DFT results

Formula  Space group  Case  Functional  Volume [Å³ per atom]
rhombohedral HfNb2WC4  R3m  -  PET-OMAD-S (machine-learned potential)  11.1
tetragonal ordered In0.75Ga0.25Sb  I-42m  -  PET-OMat-S (machine-learned potential)  34.8
Ta3W2Nb3  Imm2  at 12 GPa  PET-OMat-S (machine-learned potential)  16.7
Ba4Sn3Ge9  Cm  -1.6% uniaxial strain along [001]  DFT-HSE06  26.2
monoclinic Ba2TiO2S2  P2_1/m  -  DFT-r2SCAN  23.7
cubic Rb2NbBr6  Fm-3m  -  BEEF-vdW  36.2
Al5P2As3  I-4m2  -  DFT-PBEsol  21.9
rhombohedral Zr2Ta3Cr  R-3m  -  DFT-PBEsol  18.4